{"formula": "tetragonal BiOBr", "sg": "P4/nmm", "case": "free-standing 2D crystal, 3-layer stack", "xc": "r2SCAN", "ionization energy [eV]": 7.43, "measured": "BiOBr (P4/nmm): ionisation energy 5.94 eV (as-prepared powder, UPS)"}